Compound	Symmetry	Case	Method	Remark	Result
Cu grain-boundary diffusion in the Σ = 11 (113)[1-10] symmetric tilt GB of FCC Al	-	-	DFT-r2SCAN	this method missed its lab check	migration barrier of the pair of substitutional Cu and a vacancy on Al sites (along [1-10]) 0.42 eV; migration barrier of the pair of substitutional Cu and a vacancy on Al sites (along [33-2]) 0.70 eV; migration barrier of the Cu interstitial or interstitialcy (along [1-10]) 1.36 eV; migration barrier of the Cu interstitial or interstitialcy (along [33-2]) 1.52 eV
Ir(111) surface with a 1/4 ML (2×2) oxygen overlayer in fcc hollow sites	-	C atom (bonded to 3 H and C) of intact adsorbed (1,5-cyclooctadiene)(ethylcyclopentadienyl)iridium, coverage 0.98 per nm²	r2SCAN on r2SCAN+rVV10 geometries	-	Bader charge of C (ground state) -0.03 e
amorphous SiO2 surface with OH at an areal density of 4.1 nm⁻²	-	C atom (in C2H7O2Si; bonded to 3 H and Si) of the adsorbed product of the step O-SiMe(OMe)2* + H2O → O-SiMe(OH)(OMe)* + MeOH (earlier: SiMe(OMe)3 binds at O-H and loses OMe as MeOH), coverage 0.69 per nm²	r2SCAN on r2SCAN+rVV10 geometries	one small patch, and a learned potential made the glass; the surface is metastable, as it has a lower form; the product may have lower forms	Bader charge of C (ground state) -0.81 e; Bader charge of C (with the core hole, counting its charge) -1.41 e; adsorbate's gain of Bader electrons with the core hole (which overstates the charge transfer) 0.08
clean In0.5Ga0.5As(110) surface	-	etch step *Ga + *AsH2 + HBr(g) → *Ga-Br + AsH3(g) (HBr turning AsH2 into AsH3, with its Br going to Ga; once the site has reacted with 2 HBr), 1.46 nm² cell	r2SCAN+rVV10	not checked against measurements; a lower path may exist; the alloy is an ordered stand-in	activation barrier (from the start of the path) 0.74 eV; transition-state energy (relative to the separated reactants) -0.04 eV; reverse barrier (from the adsorbed products) 0.05 eV
gaseous PtCl2(cod)	-	name: dichloro(1,5-cyclooctadiene)platinum	binary-encounter-Bethe (BEB) theory on Hartree-Fock orbitals with an ωB97M-V threshold	not checked against measurements	electron-impact ionization rate coefficient (Maxwellian electrons, kT = 2 eV) 8.4e-16 m³/s; electron-impact ionization rate coefficient (Maxwellian electrons, kT = 3 eV) 6.4e-15 m³/s; electron-impact ionization rate coefficient (Maxwellian electrons, kT = 5 eV) 4e-14 m³/s; electron-impact ionization rate coefficient (Maxwellian electrons, kT = 10 eV) 2e-13 m³/s
Al2O3 on the cation-terminated (001) face of In0.5Ga0.5As	-	Al atom (bonded to 4 O at 1.71 to 1.81 Å; 1.9 Å from the defect's centre; 1.9 Å into the amorphous Al2O3 from the interface) at an O vacancy (charge +2; at the interface) in a stack	DFT-HSE06	one small model of the interface; the alloy is an ordered stand-in	intrinsic-atomic-orbital (IAO) charge of Al (ground state) 1.35 e
Si	-	Te-Bi pair (Te_Si–Bi_Si), net spin 1 μB at charge +2 and 0 μB at charge +1	DFT-HSE06	one charge is never the lowest (negative U); it has rearranged away from the named sites; the pair isn't bound at some charges; such energies were too low in their lab check	vertical emission energy if radiative (electron capture at charge +2) 0.59 eV; vertical photoionization energy (hole release from charge +2) 0.55 eV
InGaZnO4 with an amorphous structure	-	O atom (bonded to 2 In and 1 Ga; 2.73 Å from the defect) at an O vacancy holding one H (charge -1; as H on metal; the missing O was bonded to 3 In and 1 Zn; nearest metals In at 2.1 Å, In at 2.1 Å, In at 2.4 Å, Zn at 2.4 Å and Zn at 3.0 Å)	DFT-r2SCAN	such values missed their lab check; a learned potential made the glass; it may ionize in a larger cell; metals trap two of the electrons, and in HSE06 such forms are almost never as stable as charge +1	quadrupole coupling C_Q of ¹⁷O 4.07 MHz; field-gradient asymmetry η 0.26
AlN(0001) with 75% of a monolayer of F, counted per top Al atom	-	recoil ejection of AlF2 from the surface, kick along the outward normal to the group AlF2 as a whole with ligands that it shared with its neighbours, which has 3 Al-N and 2 F-Al bonds to the surface and whose Al lies 1.69 Å below the highest atom, 1.00 nm² cell at 0 K	DFT-r2SCAN	-	mean length of its Al-N bonds to the surface (before the kick) 1.92 Å; mean length of its F-Al bonds to the surface (before the kick) 1.85 Å; mean Al-F bond length within the group (before the kick) 2.12 Å; total Bader charge of the group (before the kick) 0.64 e; Bader charge of the kicked Al (before the kick) 2.44 e; mean Bader charge of the Al bonded to it (before the kick) 2.43 e
gas-phase abstraction Ti(CH3)2Cp2 + NH2 → Ti(CH2)(CH3)Cp2 + NH3	-	-	ωB97M-V//ωB97X-D3(BJ)	-	Eckart tunneling factor at the highest transition state (100 °C) 5.4; Eckart tunneling factor at the highest transition state (200 °C) 2.9; Eckart tunneling factor at the highest transition state (300 °C) 2.1; Eckart tunneling factor at the highest transition state (400 °C) 1.7
Sn4Ni3	C2/m, #12	Ni3Sn4-type structure, axes b < c < a, β = 105°, in shear on (010) along [001], other stresses relaxed	DFT-r2SCAN	-	lowest phonon frequency (over a small supercell's wavevectors without the translations, negative if imaginary, at 21% shear strain) 1.27 THz
cubic diamond (C)	-	C-As pair (C_i–As_C), in its lowest form at each charge	DD-r2SCAN	the spin is unsure	transition level above valence band (+1/0) 1.54 eV; pressure coefficient of the transition level's height above the valence band (+1/0) -2 meV/GPa; pressure coefficient of the transition level's depth below the conduction band (+1/0) 8 meV/GPa